Computed values

formula & space group & system & method & remark & result \\
\hline
trigonal Hf1 Se1 Te1 & #156 & 2D form, thickness 1 layer & PW91 & - & electronic DOS in a window of about ±0.2 eV centered on the Fermi energy 0.218 states/eV per atom \\
(0 1 0)-oriented orthorhombic ordered Hf$_{0.5}$Zr$_{0.5}$C surface & #59 & 9.3 Å slab & DFT-PBEsol & - & electronic DOS in a window of about ±0.2 eV centered on the Fermi energy 0.152 states/eV per atom \\
(0 1 0)-oriented monoclinic Mo1 Ta2 W2 surface & #8 & 9.0 Å slab & DFT-r2SCAN & - & electronic DOS in a window of about ±0.2 eV centered on the Fermi energy 0.726 states/eV per atom \\
(0 1 0)-oriented orthorhombic Nb5 P6 Ta1 surface & #44 & 5.0 Å slab & DFT-PBE & - & electronic DOS in a window of about ±0.2 eV centered on the Fermi energy 0.912 states/eV per atom \\
(11$\bar{2}$0)-oriented hexagonal N2 Ta1 W1 surface & #187 & 8.7 Å slab & DFT-PBE & - & electronic DOS in a window of about ±0.2 eV centered on the Fermi energy 0.350 states/eV per atom \\
N1 Nb1 & - & thin (10$\bar{1}$0)-oriented layer, ~8 Å thick & DFT-PBE & - & electronic DOS in a window of about ±0.2 eV centered on the Fermi energy 0.470 states/eV per atom \\
(0001)-oriented rhombohedral ordered W$_{0.8}$Mo$_{0.2}$ surface & #166 & 4.5 Å slab & DFT-r2SCAN & - & electronic DOS in a window of about ±0.2 eV centered on the Fermi energy 0.618 states/eV per atom \\
(11$\bar{2}$0)-oriented hexagonal Mo1 N2 Ti1 surface & #187 & 4.3 Å slab & DFT-PBE & - & electronic DOS in a window of about ±0.2 eV centered on the Fermi energy 0.816 states/eV per atom \\
hexagonal Au1 Mg3 & #194 & - & revPBE+D3(BJ) & - & electronic DOS in a window of about ±0.2 eV centered on the Fermi energy 0.291 states/eV per atom \\
(0 0 1)-oriented orthorhombic Si1 Yb1 surface & #63 & 11.5 Å slab & r²SCAN+rVV10 & - & electronic DOS in a window of about ±0.2 eV centered on the Fermi energy 0.194 states/eV per atom \\
InCu3O2 & R-3m & (0001) surface, 9.7 Å film & DFT-PBEsol & - & electronic DOS in a window of about ±0.2 eV centered on the Fermi energy 0.059 states/eV per atom \\
orthorhombic PtGe & - & - & DFT (LDA) & - & electronic DOS in a window of about ±0.2 eV centered on the Fermi energy 0.243 states/eV per atom \\
(1 0 0)-oriented tetragonal Ba1 Fe2 S4 surface & #87 & 3.6 Å slab & RPBE & doubtful & electronic DOS in a window of about ±0.2 eV centered on the Fermi energy 1.352 states/eV per atom \\
(0001)-oriented hexagonal Fe3 Re1 surface & #194 & 4.0 Å slab & DFT-PBEsol & doubtful & electronic DOS in a window of about ±0.2 eV centered on the Fermi energy 1.702 states/eV per atom \\
Al2 Co1 & - & thin (001)-oriented layer, roughly 8 Å in thickness, outermost Al sites occupied by Ti & DFT-PBEsol & - & electronic DOS in a window of about ±0.2 eV centered on the Fermi energy 1.166 states/eV per atom; spin polarisation in the vicinity of the Fermi level 50.39 %; maximum site-projected spin moment 0.810 μ_B \\
PdTe2 & P-3m1 & (10-10) surface, 17.6 Å film & DFT-PBE & - & electronic DOS in a window of about ±0.2 eV centered on the Fermi energy 0.441 states/eV per atom \\